Computed values

We ran DFT-HSE06 on FrLiAg<sub>2</sub>S<sub>2</sub> [C2/m] and found that its mean distance from Li to its 2 nearest neighbours is 2.279 Å and its mean distance from Ag to its 2 nearest neighbours is 2.362 Å.